Ni₃B(010) on a cubic GaN(110) substrate; r2SCAN+rVV10; shortest distance across 1.83 Å; interface dipole 0.0907 eV
BaZrO₃(110) on a t-ZrO₂(001) substrate, fit 3; r2SCAN+rVV10; work of separation 2.07 J/m²; shortest distance across 2.04 Å; interface dipole -1.83 eV
P63/mmc Ti(0001) on P63/mmc BN(0001); r2SCAN+rVV10 (remark: this method failed a lab check: work of separation); work of separation 1.01 J/m²
Y₂Sn (space group Pnma); r²SCAN; net moment 0.0 μB/atom
SnO₂(110) on a Ca₄Sb₂O(001) substrate; r2SCAN+rVV10; work of separation 1.18 J/m²; shortest distance across 2.22 Å; interface dipole 1.45 eV
WSeTe on MoTeSe; r2SCAN+rVV10; binding energy 17.8 meV/Å²; spacing 3.69 Å; interface dipole -0.147 eV
BL Ta₂Te₃; r2SCAN+rVV10 (remark: this method failed a lab check: work of separation); work of separation 0.349 J/m²
monolayer HfSeS stacked on monolayer BiITe; HSE06 with r2SCAN's spin-orbit shift; computed lower sheet's gap 1.17 eV; computed upper sheet's gap 1.41 eV
TlIn₂GaSe₄ (space group I222); r²SCAN; volume 28 Å³/atom
a-Al₀.₆Sc₀.₄O₁.₅ on GaN; r2SCAN with hybrid band edges (remark: a learned potential made the glass; this method failed a lab check: barrier for electrons); electron barrier 2.15 eV
Zr on GaP(001); r²SCAN; interface energy -1.84 J/m²
Ibam SiSe2(100) on P-6m2 GaSe(0001); r2SCAN+rVV10; work of separation 0.123 J/m²; shortest distance across 3.72 Å; interface dipole -0.0655 eV
C2/m Nb2Se(001) on R-3m BaSiF6(10-10); r2SCAN+rVV10 with HSE06 band edges (remark: this method failed a lab check: a barrier's change between two metals on one substrate); electron barrier 2.99 eV; hole barrier 7.33 eV
Ag(111) on a RbAlF₄(001) substrate; r2SCAN+rVV10; shortest distance across 3.45 Å; interface dipole 0.483 eV
NdPt₂(111) on a LaPt₂(111) substrate, fit 2; r2SCAN+rVV10; work of separation 3.73 J/m²; shortest distance across 2.74 Å; contact potential 1.62 eV
MgGeO₃(110) deposited on SnSb₂Te₄(0001); r2SCAN+rVV10 with HSE06 band edges; valence offset (film less substrate) -3.27 eV; conduction offset (film less substrate) 1.10 eV